Simulation summary

[r2SCAN] Pd1 Ti3 Zn2(103) surface (space group P4mm): surface energy = 1.9 J/m²